Computed values

Q: What does HSE06 defect energies in mass action give for 4H-SiC with aluminum doping of 10^20 cm⁻³ for a growth temperature of 2200 °C and an anion share of 1?
A: The log₁₀ of the valence-band hole concentration in cm⁻³ is 18.92, the decimal logarithm of the solubility in atoms per cubic centimetre is 20.30 and the supersaturation (μ − μ_sat) is -0.280 eV.

Task: estimate the VASP (PBEsol) result for phosphorus-doped ZnTe with a dopant concentration of 10^16.89 cm⁻³, grown at 1000 °C and anion share 0.31.
Answer: log₁₀ of the valence-band hole concentration in cm⁻³ 18.61, thermal ionisation energy of the acceptor 0.0447 eV, log10 of the compensating charge density in e/cm³ 14.15 and supersaturation (μ − μ_sat) -1.25 eV

Q: What does our DFT code (r2SCAN) give for lithium-doped SnSe with a dopant concentration of 10^17.5 cm⁻³, grown at 400 °C and anion share 0.5?
A: The log₁₀ of the valence-band hole concentration in cm⁻³ is 19.25, the thermal ionisation energy of the acceptor is 0.000865 eV, the log10 of the compensating charge density in e/cm³ is 12.77 and the supersaturation (μ − μ_sat) is -0.422 eV.

Q: What does VASP (PBEsol with hybrid band edges) give for Li-doped (10^17.9 cm⁻³) CuBr alloyed with 10% CuI and grown at 200 °C with an anion share of 0.95?
A: The log₁₀ of the valence-band hole concentration in cm⁻³ is 16.28, the thermal ionisation energy of the acceptor is 0.229 eV, the log10 of the compensating charge density in e/cm³ is 18.68 and the supersaturation (μ − μ_sat) is -0.374 eV.

Q: What does VASP (PBEsol with hybrid band edges) give for tantalum-doped WS₂ with a dopant concentration of 10^17.1 cm⁻³, annealed at 425 °C after growth at 600 °C, an anion share of 0.3 and a hydrogen partial pressure of 10^−3.5 bar (remark: hydrogen from H2 or its compound with the anion, whichever gives it the lower chemical potential)?
A: The log₁₀ of the valence-band hole concentration in cm⁻³ is 16.25 and the supersaturation (μ − μ_sat) is -1.05 eV.

Task: estimate the VASP (PBEsol with hybrid band edges) result for GaSb, doped with 10^19.27 cm⁻³ Zn, grown at 400 °C with anion share 1.
Answer: log₁₀ of the valence-band hole concentration in cm⁻³ 19.27, log10 of the compensating charge density in e/cm³ 14.27, decimal logarithm of the solubility in atoms per cubic centimetre 20.21 and supersaturation (μ − μ_sat) -0.360 eV

Task: estimate the DFT code (r2SCAN) result for gallium-doped germanium grown at 575 °C with a dopant concentration of 10^18.3 cm⁻³.
Answer: log₁₀ of the valence-band hole concentration in cm⁻³ 18.43 and supersaturation (μ − μ_sat) -0.883 eV

Task: estimate the HSE06 defect energies in mass action result for 4H-SiC, doped with 10^20.3 cm⁻³ Al and 10^19.8 cm⁻³ Ge, grown at 2200 °C with anion share 1.
Answer: log₁₀ of the valence-band hole concentration in cm⁻³ 19.38, decimal logarithm of the solubility in atoms per cubic centimetre 20.30 and supersaturation (μ − μ_sat) -0.00114 eV

Q: What does VASP (PBEsol) give for MoS2, doped with 10^20.7 cm⁻³ Nb, grown at 650 °C with anion share 0.3?
A: The log₁₀ of the valence-band hole concentration in cm⁻³ is 20.70, the thermal ionisation energy of the acceptor is 0.0980 eV and the supersaturation (μ − μ_sat) is 0.253 eV.

Q: What does HSE06 defect energies with mass action give for niobium-doped WSe₂ with a dopant concentration of 10^19.83 cm⁻³, annealed at 425 °C after growth at 900 °C, an anion share of 0.3 and a hydrogen partial pressure of 10^−3.5 bar?
A: The log₁₀ of the valence-band hole concentration in cm⁻³ is 19.04 and the supersaturation (μ − μ_sat) is -0.645 eV.

Task: estimate the VASP (PBEsol) result for 4H-SiC with gallium doping of 10^18.85 cm⁻³ for a growth temperature of 2000 °C and an anion share of 1.
Answer: log₁₀ of the valence-band hole concentration in cm⁻³ 18.12, log10 of the compensating charge density in e/cm³ 14.47 and supersaturation (μ − μ_sat) -0.465 eV

Q: What does VASP (PBEsol with hybrid band edges) give for zinc-doped CuI with a dopant concentration of 10^17 cm⁻³, grown at 350 °C and anion share 1?
A: The log₁₀ of the valence-band hole concentration in cm⁻³ is 19.48 and the thermal ionisation energy of the acceptor is 0.150 eV.